Computed values

The reaction Zr(HCOO)* + 3 F* → Zr vacancy + ZrF3(HCOO)(g) at a top Zr atom (originally bonded to 6 F; already out on the surface, 6.4 Å from its lattice site) on fluorinated monoclinic ZrO2(-111), with 18.0 F per nm² (in a rebuilt form of the surface, 1.33 nm² cell) was studied in RPBE//r²SCAN+rVV10 (remark: not checked against measurements; includes a rearrangement of the surface; the surface has many rebuilt forms, and lower ones may exist; the surface is metastable, as it has a lower form), where its desorption energy of the etch product equals 0.01 eV.